r2SCAN+rVV10 predicts that substitutional vanadium (site 2 of 2) in 4H-germanium in #194 (1 in 32) (remark: doubtful: the moment doesn't fit the electron count, so bands are partly filled on this k-mesh) has a total magnetization of the cell of 2.556 Bohr magnetons and a highest spin moment of any atom of 2.112 Bohr magnetons. DFT-LDA gives Fe4SiGe3 in Im-3m (remark: doubtful: it includes the strain energy of another functional's geometry) a formation energy per atom of -0.26 eV atom⁻¹. GGA-PBEsol gives fluorine-site oxygen (site 1 of 3) in CaPdF$_5$ in #15 (3.33% O) a calculated widest band gap in the vicinity of the Fermi level of 0.524 eV. HSE06 hybrid DFT gives a neutral missing germanium atom (site 4 of 5) in ordered GeSe$_{0.4}$Te$_{0.6}$ in #8 (30-atom cell) (remark: doubtful: the k-mesh, or the interpolation on it, may be too coarse) a calculated widest band gap in the vicinity of the Fermi level of 0.773 eV. HLE16 predicts that the (111) surface of Sc2CrH6 in Fm-3m (15.0 Å film) has a CBM depth below vacuum of 3.30 eV. GAM gives niobium-site hafnium (14-fold site) in Ta$_2$Nb$_2$W$_7$Mo in #156 (1 in 6) an electronic DOS in a window of about ±0.4 eV centered on the Fermi energy of 0.576 states/eV per atom. WC predicts that Ru$_2$PdNiGe$_4$ in #6 has an electronic DOS in a window of about ±0.4 eV centered on the Fermi energy of 0.400 states/eV per atom. GAM predicts that TaWMoP$_3$ in #146 has an electronic DOS in a window of about ±0.4 eV centered on the Fermi energy of 0.416 states/eV per atom.